Compound & Symmetry & Case & Theory & Surface energy [J/m²] \\
\hline
Co3Ni7 & C2/m & (11-2) surface & DFT-r2SCAN & 2.18 \\
Sc6Se5S (131) surface & C2/m, No. 12 & - & DFT-r2SCAN & 0.59 \\
KSb2Se4 (10-1) surface & P-1, No. 2 & - & r²SCAN+rVV10 & 0.24 \\
Sc3P2Te (0001) surface & P6_3/mmc, No. 194 & - & DFT-r2SCAN & 1.01 \\
Ti4CN & P21/c & (10-1) surface & DFT-r2SCAN & 2.83 \\
Ba2BiO4 (110) surface & I4/mmm, No. 139 & - & DFT-r2SCAN & 0.45 \\
Fe2CoCu & I4/mmm & (111) surface & DFT-r2SCAN & 2.47 \\
K5Bi2Sb2 (001) surface & C2/m, No. 12 & - & DFT-r2SCAN & 0.24 \\